r2SCAN meta-GGA run on TaW₂MoN₄ in P3̄m1, No. 164, biaxially strained by -1.6% in the (0001) plane finished: volume = 10.0 Å³/atom
DFT (PBEsol) run on PbTi2SnO6 in P4mm, -0.75% biaxial strain in the (110) plane finished: directional harmonic mean hole mass ⟨1/mh*⟩⁻¹ = 0.442 m_e, energy difference ΔE with respect to the unstrained lattice = 0.797 meV/atom, direction-averaged in-plane stress σip (positive for tension) = -1.044 GPa